First-principles data

| Compound | Symmetry | System | Theory | Remark | Result |
|---|---|---|---|---|---|
| reaction Al(N(CH3)2)2* → Al(N(CH3)2)* + N(CH3)2* on Al/Cu-terminated θ-CuAl2(101) | - | - | harmonic transition-state theory on rev-vdW-DF2 | this method missed its lab check on barriers; the surface itself rearranges | log10 of the forward rate constant in s⁻¹ (200 °C) 9.3; log10 of the forward rate constant in s⁻¹ (300 °C) 10.0; log10 of the forward rate constant in s⁻¹ (400 °C) 10.5; log10 of the backward rate constant in s⁻¹ (300 °C, per site at unit coverages) 8.7 |
| ZnTe (F-43m) at a substitutional Al doping level of 2.8×10²⁰ cm⁻³ (Zn-site dopant fraction x = 1.56%) | - | host at its undoped r2SCAN+rVV10 lattice constants, with regularly spaced neutral dopants | r2SCAN | the same calculation in HSE06 missed its lab check | change from spin-orbit coupling in the optical effective mass (undoped host with as many electrons in rigid bands) 1 % |
| bare Si0.5Ge0.5(100), with buckled dimers (p(2×2)) | - | surface Si atom (bonded to Si and 2 Ge, and to Ru of the adsorbate; 0.4 Å below the adsorbate-free surface's top heavy atom) beside intact adsorbed Ru(EtCp)2, coverage 0.82 per nm² | HSE06 ΔSCF on r²SCAN+rVV10 geometries | its lab check passed, but had no case like this; one random arrangement of the alloy; partly dissociated, with a bond stretched by over 18% | core-level Si 2p3/2 binding energy (from the vacuum level of the adsorbate-free surface, calibrated to one measured line) 104.21 eV; core-level Si 2p3/2 binding-energy shift (relative to the substrate's own line) -0.01 eV |
| aqueous cleavage of the Ge-Ge bond of Ge(OH)-Ge at a corner of a ten-atom cage cut from germanium and capped with H, as on a (111) face (a cluster model of germanium) by water | - | associative pathway in pure water, 3 extra explicit H2O | ωB97M-V/C-PCM//B3LYP-D4 | this method missed its lab check | Gibbs energy of the reactant complex relative to the separated reactants (25 °C) 26.7 kJ/mol; Gibbs energy of the first intermediate relative to the separated reactants (adduct, 25 °C) 134.2 kJ/mol; Gibbs energy of the second intermediate relative to the separated reactants (with the bond broken and a new group on the center, 25 °C) 142.8 kJ/mol; Gibbs energy of the third intermediate relative to the separated reactants (with the bond broken and a new group on the center, 25 °C) 141.6 kJ/mol; Gibbs energy of the product complex relative to the separated reactants (25 °C) 37.1 kJ/mol |
| Pt | Fm-3m | step along [011] on the (100) surface, unreconstructed, one layer high, from the vicinal (11 -1 1) surface with terraces 15.2 Å wide | PBEsol | - | lowering of the step energy by relaxation (per period) 206 meV; number of missing neighbours per period (within 3.32 Å, beyond the terraces') 1; step period 2.77 Å; step height 1.96 Å |
| F-terminated α-quartz SiO<sub>2</sub>(0001) (9.7 F/nm²) | - | etch step (*O)SiF3 + ClF3(g) → *OClF2 + SiF4(g) (ClF3 breaking the last Si-O back bond; once the site has reacted with 1 HF), A<sub>cell</sub> = 1.44 nm² | rev-vdW-DF2//r²SCAN+rVV10 | r2SCAN+rVV10 missed its lab check on barriers; a higher saddle may lie on the way; a lower path may exist; the saddle covers only a later part of the step; the saddle covers only part of the step | reverse barrier (from the adsorbed products) 1.69 eV |
| regular O atom near the interface of SiO2 on the polar faces of 4H-SiC | - | 0.9 Å into the amorphous SiO2 from interface 1, the Si face, (0001), of 4H-SiC against SiO2, total charge +1, reaction: H in a bond of the channel → H on the interface's O | HISS | one path at one site in one model; not checked against measurements | reverse barrier 1.25 eV |
| gaseous NbCl5(PMe3) | - | name: pentachloro(trimethylphosphine)niobium | binary-encounter-Bethe (BEB) theory on G0W0 levels//ωB97X-D3(BJ) | not checked against measurements | total electron-impact ionization cross section at 70 eV 35.7 Å²; total electron-impact ionization cross section at 100 eV 34.0 Å²; total electron-impact ionization cross section at 200 eV 26.2 Å²; total electron-impact ionization cross section at 500 eV 15.0 Å²; total electron-impact ionization cross section at 1000 eV 8.97 Å² |
| Ni<sub>2</sub>Al<sub>3</sub> | P-3m1, No. 164 | Sb diffusion by exchange with a vacancy, Al-site substitutional–vacancy pair, vacancy also on the Al site | PBEsol on r²SCAN geometries | the same calculation in r2SCAN missed its lab check; an upper bound | activation energy of diffusion at a fixed vacancy concentration 0.46 eV |
| substitutional P at the S site in a freestanding 2H-MoS<sub>2</sub> monolayer under a compressive biaxial strain of 2% | - | - | dielectric-dependent range-separated hybrid r²SCAN | depends on the cell's size; a charge is only barely stable; such values missed their lab check | transition level above valence band (+1/0) 0.11 eV; transition level below conduction band (+1/0) 2.91 eV; transition level relative to the vacuum level (+1/0) -6.47 eV |
| Ca_Ga near the Si<sub>3</sub>N<sub>4</sub>/GaN heterointerface on the polar faces | - | distance from interface 1 3.0 Å, within GaN, (0001) Ga-face in contact with Si<sub>3</sub>N<sub>4</sub> | HISS | one site in one model; the same calculation in HSE06 missed its lab check | transition level above valence band of GaN (0/-1) 1.01 eV |
| unterminated 4H-SiC(11-20) surface | - | C atom (in C5H7O2; bonded to H and 2 C, and to C of the surface) of reacted acetylacetone (enol) (split into C5H7O2 (on C and Si) and H (on C)), surface coverage 0.93 nm⁻² | HSE06 ΔSCF on r²SCAN+rVV10 geometries | not checked against measurements; other products may be lower | core-level C 1s binding-energy shift (relative to C bonded to H and 2 C in gaseous Hacac) -0.36 eV |
| diplatinum silicide | I4/mmm, No. 139 | freestanding nanowire (growth direction [001], diameter 0.45 nm), wire stoichiometry Pt<sub>4</sub>Si<sub>2</sub>, 6 atoms in the 1D unit cell, temperature 300 K, axial current flow | PBEsol + non-self-consistent spin-orbit coupling on rescaled r²SCAN geometries | not checked against measurements; partly reconstructed from the ideal cut; gapped, so only thermal carriers conduct and the value is very unsure | ballistic conductance 0.510 G₀; ballistic conductance per cross-sectional area 0.256 ×10¹⁵ S/m²; ratio to the bulk's ballistic conductance per area 0.275; ratio to the bulk's conductivity (at the same constant relaxation time) 0.0681 |
| alpha-Al2O3 | R-3c | interstitial Cu, net spin 1 μB at charge 0 and 0 μB at charge -1, in a metastable form at charge -1 | DD-r²SCAN | one charge is never the lowest (negative U) | mass-weighted displacement ΔQ between the charge states (0/-1) 6.49 amu^½ Å; largest displacement of an atom between the charge states (0/-1) 0.66 Å |
| CuCl(s) | F-43m | etch reaction CuCl(s) + dmpe(g) → CuCl(dmpe)(g) (dmpe = 1,2-bis(dimethylphosphino)ethane) | HSE06-D3(BJ)//r²SCAN+rVV10 | only r2SCAN+rVV10 has a lab check's verdict | overall reaction energy per atom removed -0.11 eV |
| amorphous oxide of Ga and Zn in the atomic ratio 1:2 | - | mean spectrum of 8 random O atoms, non-defective cell, melt-quench realization 1, spectrum broadened by 1 eV, photon energies calibrated using the experimental ZnO peak | LAK with a full core hole on r²SCAN geometries | not checked against measurements; a learned potential made the glass | peak cross-section of the O K-edge absorption (the only peak) 1.05 Mb |